DFT results

bare anatase TiO$_{2}$(001) surface, etch step *TiCl2 + HCl(g) → *TiCl2-Cl + H (on 1 O) (HCl splitting its H-Cl bond; once the site has reacted with 2 HCl), in-plane supercell area: 1.28 nm2
functional: transition-state theory on RPBE//r2SCAN+rVV10
remark: not checked against measurements; the reference surface relaxed to a lower form; the surface is metastable, as it has a lower form
common logarithm of the reaction frequency per free site in s⁻¹ at 25 °C, gas supplied at 1 Torr: -1.5
common logarithm of the reaction frequency per free site in s⁻¹ at 250 °C, gas supplied at 1 Torr: 0.2
common logarithm of the reaction frequency per free site in s⁻¹ at 600 °C, gas supplied at 1 Torr: 1.3

the reaction Ru(PhEt)(chd)* + O* → Ru(PhEt)* + cyclo[CH(O)CH2CH2CHCHCH]* on Ru(10-15), PhEt: ethylbenzene, chd: 1,3-cyclohexadiene
functional: harmonic transition-state theory on rev-vdW-DF2
remark: this method missed its lab check on barriers; a bond is so stretched that an adsorbate may be little more than its pieces; an adsorbate's ring lies on the surface, and has nearly left its metal; the saddle is only one stage's, and another may be higher; the barrier may be too low, as DFT didn't follow the whole path; the barrier may be far too high, as the path may not begin at the reactant's lowest pose; the path may not begin at the reactant's pose; DFT didn't follow the whole path; the saddle is mainly another motion than the bond's breaking
common logarithm of the rate constant of the forward reaction in s⁻¹ per site, at 200 °C and unit coverages: -17.0
common logarithm of the rate constant of the forward reaction in s⁻¹ per site, at 300 °C and unit coverages: -11.9
common logarithm of the rate constant of the forward reaction in s⁻¹ per site, at 400 °C and unit coverages: -8.3

SiH$_{3}$N(CH$_{3}$)$_{2}$* dissociating to SiH$_{2}$N(CH$_{3}$)$_{2}$* + H* on Ni/Si-terminated NiSi(111) at 0.6 iPr-dad/nm², 1.54 nm² cell, iPr-dad: 1,4-diisopropyl-1,4-diazabutadiene
functional: rev-vdW-DF2
remark: this method missed its lab check on clean surfaces' barriers
transition-state level on the energy profile, with the gas-phase reactant as zero: -1.22 eV

bare (111) face of Cu$_{2}$O, surface Cu atom (bonded to O, and to N of the adsorbate; 0.3 Å below the adsorbate-free surface's top heavy atom) beside reacted SiH2(NHtBu)2 (split into C8H21N2Si (on Cu and O) and OH (with O from the slab, with no bond to the surface)), θ = 0.81 nm⁻²
functional: HSE06 ΔSCF on r2SCAN+rVV10 geometries
remark: its lab check passed, but had no case like this; another termination may be more stable; the surface is metastable, as it has a lower form; includes a rearrangement of the slab; its calibration, in a metal, may not carry over; other products may be lower; less sure for a transition metal in a compound
E$_{B}$(Cu 2p3/2) (adsorbate-free surface E$_{vac}$ = 0, calibrated to one experimental line): 937.79 eV

Hf(HF)(NH)F2 adsorbed on the Hf/N termination of HfN(100)
functional: RPBE//rev-vdW-DF2
remark: the same calculation in rev-vdW-DF2 missed its lab check; some starts fell apart, so it may be short-lived
formation energy taking Hf(s), HF(g), NH$_{3}$(g) and H$_{2}$(g) as the reference states: -4.86 eV

transition state for the gas-phase silylation reaction SiH$_{2}$I$_{2}$ + SiH$_{2}$Cl$_{2}$ → SiH$_{2}$ISiHCl$_{2}$ + HI, singlet pathway
functional: ωB97X-D3(BJ)
absolute value of the imaginary frequency: 812 cm^-1
additional inter-reactant Si–H bond distance: 1.65 Å
Mayer bond order for the additional inter-reactant Si-H bond: 0.34
q$_{Hirshfeld}$ (first reactant fragment): -0.15 e

In-Ga-Zn oxide (amorphous, 3:1:1 metal atomic ratio), Ga atom (bonded to 5 O; 2.58 Å from the defect) at an O vacancy holding two H (charge +2; as one H on metal and a hydroxyl; the missing O was bonded to 4 In; nearest metals In at 2.1 Å, In at 2.5 Å, In at 2.6 Å, In at 3.1 Å and In at 3.7 Å)
functional: LAK on r2SCAN geometries
remark: such values missed their lab check; a learned potential made the glass
⁷¹Ga QCC (C_Q): 25.0 MHz

O vacancy with 2 added H atoms near the monoclinic HfO$_{2}$(001)/amorphous SiO$_{2}$ interface, located in the monoclinic-phase HfO$_{2}$, 2.5 Å off interface #1
functional: r2SCAN meta-GGA
remark: one site in one model; shallow levels aren't counted; the passivant doesn't stay bonded at the defect; its depth differs with its charge
lowest-energy charge state with the Fermi level at the valence-band maximum of monoclinic HfO$_{2}$: 4 e
stable charge state at E$_{F}$ = E$_{CBM}$ of monoclinic HfO$_{2}$: -2 e

zinc-blende ZnS (space group F$\bar{4}$3m), P-on-S substitution, M$_{tot}$ = 0 μ_B at q = +3, M$_{tot}$ = 1 μ_B at q = +2
functional: r2SCAN + one-dimensional multiphonon theory with HSE06 coupling
remark: it has rearranged away from the named sites; one charge is never the lowest (negative U); one vibration describes it poorly; one charge would lose its carrier to a band; from an extrapolated curve; other routes probably dominate; such values missed their lab check badly, and real capture can be far faster
electron capture cross-section σ$_{n}$ at 300 K via direct multiphonon emission, defect charge q = +3 before capture: 2.7e-18 cm²

intermediate of the gas-phase ligand exchange Mo(N(CH3)2)4 + SiH2I2 → Mo(N(CH3)2)3I + SiH2IN(CH3)2, total spin 0, having both the existing and the new bonds
functional: PBE0-D3(BJ)//ωB97X-D3(BJ) (ωB97X-V for some structures)
remark: not checked against measurements
298 K enthalpy referenced to the isolated reactants: -5.6 kJ mol⁻¹

bixbyite In$_{2}$O$_{3}$ (space group Ia$\bar{3}$), Ga–C complex (Ga$_\text{In}$–C$_\text{O}$), global-minimum configuration found for each charge state
functional: DD-r2SCAN
remark: not checked against measurements
transition level ε(3+/2+) measured from the VBM: 2.77 eV
dε(+3/+2)/dP, referenced to the VBM: -20 meV/GPa
pressure dependence of the (+3/+2) level depth below E$_{C}$, d(E$_{C}$ − E$_{T}$)/dP: 56 meV/GPa

AlN(0001), with three F for every four top Al atoms, after replacing 6.0 N per nm² by 3 F each, 1.00 nm² cell
functional: r2SCAN+rVV10
remark: a rebuilt layer, which a real surface needn't reach; the polar slab has an unscreened field
mean q$_{Bader}$ of added F (bound to 2 Al, at least one of them > 0.6 Å above the F): -0.92 e
average F-Al bond length for added F bonded to 2 Al (at least one of them more than 0.6 Å above the F): 1.810 Å

clean (110) facet of RuO$_{2}$, ordered monolayer of C6H6O (R-OH → RO* + H*, R = phenyl, H* on a surface anion), grafting density 5.1 molecules/nm², 2 per simulation cell
functional: r2SCAN+rVV10 on rev-vdW-DF2 geometries
remark: not checked against measurements; r2SCAN+rVV10's magnetism here may be an artefact
substrate work function before coating: 5.61 eV

gas-phase formation of GeHF$_{3}$ and H$_{2}$ from GeH$_{2}$F$_{2}$ and HF by protonolysis
functional: ωB97M-V//ωB97X-D3(BJ)
enthalpy of reaction at 298 K: -58.2 kJ mol⁻¹
Gibbs free energy of reaction at 100 °C and 1 bar: -48.6 kJ mol⁻¹
Gibbs free energy of reaction at 200 °C and 1 bar: -46.4 kJ mol⁻¹
Gibbs free energy of reaction at 300 °C and 1 bar: -44.4 kJ mol⁻¹
Gibbs free energy of reaction at 400 °C and 1 bar: -42.5 kJ mol⁻¹

GaN, Li–Fe complex (Li$_\text{Ga}$–Fe$_\text{Ga}$), charge 0, spin 5/2, about C1 symmetry, nucleus: Ga with 4 N at 1.93 to 1.95 Å, 5.54 Å from the atom with the most spin
functional: PBEsol on HSE06 geometries
remark: the ground state is unsure; may be spin-contaminated; not a gapped ground state in this method
⁶⁹Ga quadrupole coupling constant: 10.8 MHz
Voronoi atomic spin population ρ: -0.002 electrons

In-Ga-Zn oxide (amorphous, 2:3:1 metal atomic ratio), Zn atom (bonded to 4 O; 3.02 Å from the defect) at interstitial H (charge -1; as a hydroxyl; nearest metals Ga at 2.3 Å, In at 2.8 Å, In at 2.8 Å, In at 2.9 Å and Ga at 2.9 Å)
functional: r2SCAN meta-GGA
remark: such values missed their lab check; a learned potential made the glass; metals trap two of the electrons, and in HSE06 such forms are almost never as stable as charge +1; includes a lasting rearrangement of the glass; the sign means little, as η is near 1
C_Q (e²qQ/h) of ⁶⁷Zn: 6.9 MHz
η (EFG): 0.91

CH$_{3}$NC(CH$_{2}$)NCH$_{3}$(ads) → CH$_{3}$NCNCH$_{3}$(ads) + CH$_{2}$(ads) on CoSi$_{2}$(111) (Si termination, Cl precoverage 5.4 nm⁻²), periodic surface cell of 1.12 square nanometres
functional: harmonic transition-state theory on rev-vdW-DF2
remark: this method missed its lab check on clean surfaces' barriers; the surface itself rearranges; the layer rearranges into a lower form than its reference; the layer has a lower arrangement that the search missed; counts from the reactant's rearranged layer; the barrier may be too low, as DFT didn't follow the whole path
log10(k$_{f}$/s⁻¹) at 200 °C: 3.1
log10(k$_{f}$/s⁻¹) at 300 °C: 5.0
log10(k$_{f}$/s⁻¹) at 400 °C: 6.4
log₁₀(k_−1/s⁻¹), reverse step, per site with θ = 1 for each reacting adsorbate, T = 300 °C: 3.5

[La(H$_{3}$SiO$_{4}$)(OH)(H$_{2}$O)$_{6}$]+ in water, square antiprismatic, singlet, ligand bound by 1 O, protonated at O ×3; ligand, in any protonation state: silicate
functional: ωB97M-V/SMD//B3LYP-D4 with no outer waters
Wiberg bond index (WBI) for La–O(ligand): 0.50
Wiberg index for the lanthanum–hydroxide bond: 0.41
min. La–O(aqua) Wiberg bond order (WBO): 0.19
largest La–O(water) Wiberg bond index: 0.25

amorphous InGaZnO$_{4}$ cooled from the melt at 3 K/ps, O atom (bonded to 1 In, 1 Ga and 1 Zn; 2.98 Å from the defect) at an O vacancy with one H 3.6 Å away (charge -1; as H on metal; the missing O was bonded to 2 In and 1 Zn; the metals nearest to the vacant site are Zn at 1.4 Å, Ga at 1.5 Å, In at 2.4 Å, Zn at 2.9 Å and Zn at 3.5 Å)
functional: r2SCAN meta-GGA
remark: not checked against measurements; a learned potential made the glass; metals trap two of the electrons, and in HSE06 such forms are almost never as stable as charge +1; without the cell's charged background, about 0.2 eV higher per unit of positive charge; with the core hole its sign may differ
initial-state contribution to the O 1s binding energy shift from the average over O atoms in the defect-free film: 0.22 eV
O 1s binding energy shift in the initial-state approximation, relative to the same atom without the defect: 0.22 eV

bare wurtzite ZnO(10-10), reacted acetic acid (split into C2H3O2 (on Zn) and H (on O)), coverage 0.75 per nm²
functional: r2SCAN on r2SCAN+rVV10 geometries
remark: other products may be lower
change in the vacuum energy level from the adsorbate-free to the adsorbate-covered surface: -0.35 eV

OsAl (space group Pm$\bar{3}$m), Br at a vacancy trap on the Os sublattice
functional: RPBE on rescaled r2SCAN geometries
remark: not checked against measurements; the small cell strains the interstitial, raising its energy
log₁₀(N$_{vac}$/N$_{host}$) for a trapped Br fraction of 0.5 at T = 100 °C: -78.3
log₁₀(N$_{vac}$/N$_{host}$) for a trapped Br fraction of 0.5 at T = 400 °C: -43.8
log₁₀(N$_{vac}$/N$_{host}$) for a trapped Br fraction of 0.5 at T = 800 °C: -27.9

an extra W atom in organosilicate glass (SiCOH) with CH2 as a quarter of its bridges, charge 0, mean over cells
functional: HSE06 on r2SCAN geometries
remark: not checked against measurements; the glass is a bond-switching model; an electronic state is unsure; a saddle is unconfirmed; a lower path may be missing
barrier for 10 Å migration out of its deepest site: 3.68 eV

tetragonal (P42/nmc) Hf0.5Zr0.5O2 with Sc on 9.38% of the cation sites and P on 9.38% of the cation sites, stress-free, one quasi-random Hf13Zr13Sc3P3O64 cell
functional: DFT (PBEsol)
remark: not checked against measurements; the tetragonal cell is distorted, and is tetragonal only on average
shortest pseudocubic lattice parameter: 5.023 Å
median of the three pseudocubic lattice parameters: 5.105 Å
pseudocubic long-axis length: 5.160 Å

diamond cubic Si (space group Fd-3m), Pt on Si's site next to Zn on Si's site, charge -1, spin 1/2, about Cs symmetry, nucleus: Si with 3 Si at 2.33 to 2.35 Å and 1 Zn at 2.35 Å, 3.9 Å from the atom with the most spin
functional: r2SCAN on HSE06 geometries
remark: sensitive to the k-mesh; rough, as it's sensitive to the k-mesh; the isotropic part lacks core polarization
isotropic hyperfine interaction with the ²⁹Si nucleus: -54.7 MHz
²⁹Si dipolar hyperfine coupling T (A∥ = a$_{iso}$ + 2T): -7.32 MHz